With r2SCAN+D3(BJ)-ATM, we obtain for neutral $\mathrm{Vac_{S}}$ (site 1 of 5) in Cd$_{8}$S$_{7}$Se (Pmm2) (32-atom cell, from the pure elements) a formation enthalpy of 3.4 eV.

With r²SCAN, we obtain for $\mathrm{Zn_{Al}}$ in AuAl (I4/mcm) (1 in 16) a D(E) averaged from about 0.4 eV below to about 0.4 eV above E$_{F}$ of 0.266 states/eV per atom.